First-principles data

DFT (PBEsol) predicts that the La_Ca^{0} defect in Ca2LaTaO6 [R-3, rhombohedral] (30-atom cell, chemical potentials of the pure elements) has a ΔEf of 0.63 eV.